Calculated properties

| Formula | Symmetry | Theory | Shear modulus of elasticity [GPa] | Elastic modulus [GPa] | experimental value |
|---|---|---|---|---|---|
| nickel nitride (Ni3N) | Pm-3m | r²SCAN | 59 | 160 | - |
| GaNaK2P2 | Ibam | r²SCAN | 17 | 43 | - |
| Al2V5C3 | R-3m | r²SCAN | 152 | 364 | - |
| RbLiMoO4 | P63 | r²SCAN | 12 | 31 | - |
| BaBAsO5 | P3121 | r²SCAN | 44 | 113 | - |
| Ti2Hf2C3 | C2/m | r²SCAN | 151 | 359 | - |
| orthorhombic perovskite strontium zirconate | Pnma | r²SCAN | 89.7 | 227 | Young's modulus 169.5 GPa (perovskite, ceramic, pressureless sintered, nanoindentation) |
| MgAl10O16 | R3m | r2SCAN+rVV10 | 113 | 288 | - |
| CrVNb | Imma | r²SCAN | 82 | 217 | - |
| Cs3PSe4 | Pnma | r²SCAN | 5 | 14 | - |
| BaAs2 | Pc | r2SCAN+rVV10 | 21 | 53 | - |
| CoNb2 | I4/mcm | r²SCAN | 67 | 182 | - |